## conversion of adsorbed N2H4 to adsorbed NH2NH plus adsorbed hydrogen on Ru(0001) covered beforehand by 1.3 DMPD per nm², 1.59 nm² cell, dmpd: 2,4-dimethylpentadienyl
harmonic transition-state theory on optB88-vdW//rev-vdW-DF2 results
remark: the same calculation in rev-vdW-DF2 missed its lab check on clean surfaces' barriers; any barrier to entering the layer is left out
log10 γ (reaction probability per gas-phase collision with the surface, no blocking by the layer, 300 °C): 0.0

## loss of one I atom from adsorbed CH3CH2I to the Mo(110) surface, leaving C2H5* and I*, at a bromine precoverage of 5.3 atoms per nm², supercell area of 1.12 nm²
harmonic transition-state theory on optB88-vdW//rev-vdW-DF2 results
remark: the same calculation in rev-vdW-DF2 missed its lab check on clean surfaces' barriers; the layer rearranges into a higher form than its reference, and a lower one may exist; any barrier to entering the layer is left out
log10 γ (reaction probability per gas-phase collision with the surface, no blocking by the layer, 300 °C): 0.0